First-principles data

A (001)-oriented surface of WMo2 in Cmcm, No. 63 (t_film = 6.7 Å) was studied in PET-OMAD-S (machine-learned potential), where its γ_surf equals 3.23 J/m².
Within HSE06@PBE, Y2TaNbO8 in P2, No. 3 is found to have a calculated bandgap of 5.56 eV.
Sn2CGe in R3m, No. 160 was studied in PBEsol, where its lattice parameter a equals 3.902 Å and its c-axis lattice parameter equals 19.82 Å.
Within PBEsol, Zn2CdHg3Te6 in Cm, No. 8 is found to have an atomic volume of 32.2 Å3/atom.
A (11-20)-oriented surface of BaCuP in P63/mmc, No. 194 (t_film = 6.3 Å) was studied in PBE, where its ionization potential (IP) equals 3.19 eV.
A (001)-oriented surface of PdNi4 in C2/m, No. 12 (t_film = 10.6 Å) was studied in LDA, where its near-Fermi-level density of states (DOS, window half-width ≈ 0.2 eV) equals 1.877 states/eV per atom, its spin polarisation of the electronic states near the Fermi level equals -80.80 % and its largest atomic spin magnetic moment equals 0.768 Bohr magnetons.
Within PBE, RbNaH2O2 in Pm, No. 6 is found to have a lattice parameter a of 4.296 Å, a unit cell dimension b of 4.130 Å and a c-axis lattice parameter of 6.149 Å.
A neutral vacancy on the S sublattice (next to 4 Zn) in CdHgZn2S4 in P3m1, No. 156 (32-atom supercell) was studied in PBEsol, where its average outward displacement of the defect's nearest neighbors equals -0.062 Å and its maximum host-atom displacement equals 0.643 Å.
A (111)-oriented surface of antifluorite K2PtCl6 (t_film = 11.5 Å) was studied in HSE06@PBE, where its ionization potential (IP) equals 7.84 eV.
WMoO6 in P21 was studied in PBEsol, where its ΔE_f equals -2.10 eV/atom.
Within MACE-MPA-0 (machine-learned potential), a neutral Al vacancy (site 1 of 4) in CoAl7 in P-6m2 (32-atom cell, Al-rich) is found to have a formation energy E_f of 1.58 eV.
Within r2SCAN, a neutral vacancy on the Nb sublattice (site 1 of 2) in Nb2W2SSe7 in P3m1, No. 156 (48-atom supercell) is found to have a near-Fermi-level density of states (DOS, window half-width ≈ 0.4 eV) of 0.299 states/eV per atom.
A (010)-oriented surface of InAl2As2Sb in Imm2, No. 44 (t_film = 6.4 Å) was studied in r²SCAN+D3(BJ) (remark: doubtful), where its work function φ equals 4.93 eV.
Cl substituting for S in Zn2SSe in P63mc, No. 186 (on 1 of 8 sublattice sites) was studied in PBE, where its lattice parameter a equals 3.989 Å, its c-axis lattice parameter equals 13.05 Å, its average nearest-neighbor distance at the 4-coordinate dopant site equals 2.616 Å and its ΔV/V (per-atom volumes) equals 2.629 %.
Within PBE+D3(BJ), a neutral vacancy on the Zr sublattice (3-fold site) in Zr2S3Te in P3m1, No. 156 (24-atom supercell) (remark: doubtful) is found to have a near-Fermi-level density of states (DOS, window half-width ≈ 0.4 eV) of 0.426 states/eV per atom.
Within r2SCAN, a (0001)-oriented surface of ScAu3 in P63/mmc, No. 194 (t_film = 4.8 Å) (remark: doubtful) is found to have a near-Fermi-level density of states (DOS, window half-width ≈ 0.2 eV) of 0.369 states/eV per atom.
Within PBEsol, a (001)-oriented surface of ZrSi2-type HfGe2 (t_film = 9.4 Å) is found to have a γ_surf of 1.37 J/m².
A (010)-oriented surface of W2Si3Ge in Amm2, No. 38 (t_film = 9.2 Å) was studied in PBE, where its γ_surf equals 2.05 J/m².
Within PET-OMat-S (machine-learned potential), In3Al3SbP2As3 in P31m is found to have an atomic volume of 26.4 Å3/atom.
Within PBE+SOC, ZrTiSe4 in P2/m, No. 10 is found to have a near-Fermi-level density of states (DOS, window half-width ≈ 0.2 eV) of 0.216 states/eV per atom.
Within r2SCAN, a (100)-oriented surface of LaTaO4 in I-4m2, No. 119 (t_film = 8.0 Å) is found to have an ionization potential (IP) of 6.12 eV.
A neutral Si antisite on the Ru site in B20 RuSi (32-atom supercell, Si-rich conditions) was studied in vdW-DF-C09 (remark: doubtful: it includes the strain energy of another functional's geometry), where its formation energy E_f equals 0.70 eV.
An atomically thin sheet of In3GaTe4 in Pm, No. 6 (2 layers thick) was studied in r²SCAN+D3(BJ), where its hole effective mass (harmonic mean over directions) equals 1.802 mₑ.
Within PBEsol, the (010) surface of Cd2MnS3 in Imm2 (12.1 Å film) is found to have a largest atomic spin magnetic moment of 4.087 Bohr magnetons.